Calculated properties

When Bi2CdCu2Sn (P-4m2) is calculated with LDA (remark: doubtful: it includes the strain energy of another functional's geometry), the mixing enthalpy with respect to F-43m CuSnBi and F-43m CuCdBi is 12.37 meV atom⁻¹.